DFT results

[r²SCAN on HSE06 geometries] wurtzite AlN, native N interstitial complexed with a B atom occupying an Al lattice site (N(i)–B(Al)), charge +1, spin 1, about Cs symmetry, nucleus: Al with 4 N at 1.87 to 1.90 Å, 4.2 Å from the atom with the most spin, mean of 2 alike (remark: the ground state is unsure): aluminum-27 nuclear quadrupole coupling eQV_zz/h = 2.15 MHz, net spin within the atom's Voronoi cell = 0.008 electrons
[HSE06] sapphire (Al2O3), interstitial Ir atom (Ir(i)), charge -2, spin 1/2, about C1 symmetry, nucleus: Al with 5 O at 1.80 to 2.20 Å, 2.29 Å from the atom with the most spin (remark: a lower, rearranged state exists): aluminum-27 nuclear quadrupole coupling eQV_zz/h = -15.7 MHz, η = 0.36, net spin within the atom's Voronoi cell = 0.016 electrons, s-orbital spin population in the atom's PAW sphere = 0.003 electrons, integrated p spin density inside the atomic PAW sphere = 0.004 electrons, integrated d spin density inside the atomic PAW sphere = 0.001 electrons
[PBEsol on HSE06 geometries] HfSiO4 (I41/amd), Al on Si's site next to N on O's site, charge +1, spin 1/2, about C1 symmetry, nucleus: Al with 3 O at 1.69 to 1.71 Å and 1 N at 1.94 Å, part of the defect, 1.94 Å from the atom with the most spin (remark: this charge is never the stable one): aluminum-27 nuclear quadrupole coupling eQV_zz/h = 12.7 MHz, net spin within the atom's Voronoi cell = 0.002 electrons